With r2SCAN+U, we obtain for actinium scandium molybdenum oxide (Ac2ScMoO6) (P2_1/c) a largest sphere-integrated spin magnetic moment of 1.71 Bohr magnetons, a splitting between spin-up and spin-down bands averaged over the top 1 eV of filled states of 0.015 eV, a mean spin splitting ⟨ΔE_s⟩ of the empty bands (lowest 1 eV) of 0.026 eV and an energy of the lowest competing magnetic order relative to the lowest altermagnetic order of 0.1 meV per magnetic atom.